Computed values

With DFT-r2SCAN, we obtain for In2O3 (C2/m) an energy above hull of 87 meV/atom, a cohesive energy of 4.43 eV/atom and a density of 6.99 g/cm³. Measurements on In2O3 (Ia-3) find a cohesive energy of 4.46 eV per atom (heats of formation) and a density of 7.12 g/cm³ (bulk).
Calculations on GdHICl (P63mc, hexagonal) with r²SCAN+rVV10 shifted to the HSE06 gap yield a refractive index at 589 nm (across c) of 2.18 and a refractive index at 589 nm (along c) of 2.10.
With DFT-r2SCAN, we obtain for Pt2RhS4 (Imma, orthorhombic) a states at Fermi level with spin-orbit coupling of 0.56 per eV per atom and a cohesive energy with spin-orbit coupling of 4.35 eV/atom.
With DFT-HSE06, we obtain for FrLaS2 (P63/mmc, hexagonal) a calculated least direct gap of 3.55 eV, a calculated band gap with spin-orbit coupling of 3.24 eV and a calculated least direct gap with spin-orbit coupling of 3.44 eV.
Calculations on Pd4Ag3Zn2 (C2/m, monoclinic) with DFT-r2SCAN yield a reflectance (450 nm) of 50 %, a reflectance (550 nm) of 58 %, a reflectance (633 nm) of 59 % and a reflectance (650 nm) of 60 %.
Calculations on CaAl2O4 (P21, monoclinic) with DFT-r2SCAN yield a formation energy of -3.3 eV/atom. In experiments on CaAl2O4 (P21/c), the formation enthalpy is -2327 kJ/mol, or -3.445 eV/atom (298 K).
With DFT-r2SCAN, we obtain for Tl4Cd3F10 (I4/mmm, tetragonal) a volume of 18 Å³/atom.
Calculations on Gd2B5 (P21/c, monoclinic) with DFT-r2SCAN yield an elastic constant (C11) of 331 GPa, an elastic constant (C12) of 19.8 GPa, an elastic constant (C13) of 27.8 GPa, an elastic constant (C22) of 322 GPa, an elastic constant (C23) of 56.8 GPa and an elastic constant (C33) of 293 GPa.